Computed values

formula & symmetry & system & functional & remark & result & experiment \\
\hline
CH7Ga3O & P-1 & - & rVV10 & doubtful & hole mass (harmonic mean over directions) 0.830 m_e & - \\
wurtzite-stannite Cu2ZnGeS4 & Pmn21 & +1.6% uniaxial strain along [010], other dimensions held & DFT (r2SCAN) & - & hole mass (harmonic mean over directions) 0.523 m_e; energy relative to the unstrained cell 1.700 meV/atom; uniaxial stress, positive in tension 2.071 GPa & - \\
Cl₃CsLi₂ & #115 & lattice fixed to that of CsLi₂Br₃ & DFT (r2SCAN) & doubtful & hole mass (harmonic mean over directions) 3.921 m_e & - \\
Mo₃S₂Se₂Te₂ & #8 & - & r2SCAN+rVV10 & - & hole mass (harmonic mean over directions) 0.994 m_e & - \\
ordered Mg₀.₅Zn₁.₅PbTe₃ & #156 & - & DFT (r2SCAN) & - & hole mass (harmonic mean over directions) 0.479 m_e & - \\
GeBiSbTe4 & - & sheet & DFT (PBEsol) & doubtful & hole mass (harmonic mean over directions) 0.431 m_e & - \\
C₂H₁₈HgN₂O₁₂S₂ & #2 & under 1 GPa & rVV10 & doubtful: the cell isn't fully relaxed & hole mass (harmonic mean over directions) 3.548 m_e & - \\
ordered Cd₀.₅Zn₀.₅Te & #33 & - & DFT (PBEsol) & - & hole mass (harmonic mean over directions) 0.199 m_e & - \\
high quartz (O₂Si) & - & -0.8% uniaxial deformation along [0001] & DFT (PBEsol) & doubtful & hole mass (harmonic mean over directions) 2.912 m_e & - \\
Br₂GeLa₂ & #164 & - & rev-vdW-DF2 & doubtful & hole mass (harmonic mean over directions) 0.889 m_e & - \\
C19H14F6N2 & P-1 & at 1.5 GPa & optB88-vdW & doubtful & hole mass (harmonic mean over directions) 4.096 m_e & - \\
1T-HfSe₂ & - & +3% uniaxial deformation along [0001] & optB88-vdW & - & hole mass (harmonic mean over directions) 0.258 m_e; energy relative to the unstrained cell 2.772 meV/atom; uniaxial stress, positive in tension 1.051 GPa & - \\
Bi₂S₄Sr₃Te₂ & #166 & - & r2SCAN+D3(BJ) & - & hole mass (harmonic mean over directions) 0.882 m_e; shear modulus (Hill average) 23.48 GPa; Young's modulus (Hill average) 58.32 GPa; elastic constant C11 85.14 GPa; elastic constant C12 22.55 GPa & - \\
CAl4Cl6O & R3m & - & HSE06+D3 & doubtful & hole mass (harmonic mean over directions) 1.310 m_e & - \\
CdAl2O4 & Imma & +3% biaxial strain in the (001) plane & DFT (PBEsol) & - & hole mass (harmonic mean over directions) 1.080 m_e; energy relative to the unstrained cell 13.95 meV/atom; mean in-plane stress, positive in tension 6.728 GPa & - \\
YGaCl6 & R-3 & on the lattice of BiGaCl6 & LMBJ & - & hole mass (harmonic mean over directions) 3.495 m_e & - \\
C₃H₈ClNO₄ & #14 & under 4 GPa & rVV10 & doubtful & hole mass (harmonic mean over directions) 4.078 m_e & - \\
AgCaFTe & #129 & +1% uniaxial deformation along [001], cell otherwise fixed & DFT (r2SCAN) & doubtful & hole mass (harmonic mean over directions) 0.497 m_e & - \\
Ce2HfO6 & P-3m1 & -3% uniaxial strain along [0001] & DFT (r2SCAN) & - & hole mass (harmonic mean over directions) 1.746 m_e; energy relative to the unstrained cell 6.883 meV/atom; uniaxial stress, positive in tension -5.723 GPa & - \\
rhombohedral Bi2Te3 & R-3m & +2.4% uniaxial strain along [0001], other dimensions held & HLE17 & - & hole mass (harmonic mean over directions) 0.332 m_e & unstrained Bi2Te3 (R-3m): hole mass 0.2 m_e (300 K) \\
HgLiPS₄ & #82 & - & BEEF-vdW & - & hole mass (harmonic mean over directions) 1.095 m_e & - \\
BaGe2Te3 & P-3m1 & on the lattice of BaSn2Te3 & DFT (PBEsol) & doubtful & hole mass (harmonic mean over directions) 0.539 m_e & - \\
CSe₂ & #136 & - & DFT-LDA & doubtful & hole mass (harmonic mean over directions) 1.025 m_e & - \\
AgBi₂CuO₄ & #187 & - & DFT (r2SCAN) & - & hole mass (harmonic mean over directions) 1.596 m_e; shear modulus (Hill average) 18.91 GPa; Young's modulus (Hill average) 53.48 GPa; elastic constant C11 132.5 GPa; elastic constant C12 67.93 GPa & - \\
ordered As₂S₁.₅Te₁.₅ & #8 & lattice fixed to that of Sb₄S₃Te₃ & rev-vdW-DF2 & doubtful: the gap is so narrow that the bands may be inverted & hole mass (harmonic mean over directions) 0.703 m_e & - \\
InO₆Sc₃ & #8 & lattice fixed to that of InGa₃O₆ & DFT (PBEsol) & - & hole mass (harmonic mean over directions) 2.392 m_e & - \\
O₈SSeTe₂ & #8 & +1% uniaxial deformation along [010] & DFT (PBEsol) & doubtful & hole mass (harmonic mean over directions) 2.812 m_e & - \\
KLiO₄S & #82 & - & TASK & doubtful & hole mass (harmonic mean over directions) 8.960 m_e & - \\
C₁₂H₁₀Cl₂HgN₂O₄ & #2 & - & r2SCAN+D3(BJ) & doubtful & hole mass (harmonic mean over directions) 2.013 m_e & - \\
B1 FRb & - & -1% uniaxial deformation along [001] & DFT (PBEsol) & doubtful & hole mass (harmonic mean over directions) 2.571 m_e & - \\
Pt₃Rb₂S₄ & #69 & biaxially strained by -3% in the (001) plane & DFT (PBEsol) & doubtful & hole mass (harmonic mean over directions) 1.584 m_e & - \\
La₄O₁₀PbSn & #10 & +1.5% uniaxial deformation along [010] & DFT (r2SCAN) & - & hole mass (harmonic mean over directions) 1.879 m_e; energy relative to the unstrained cell 2.190 meV/atom; uniaxial stress, positive in tension 3.354 GPa & - \\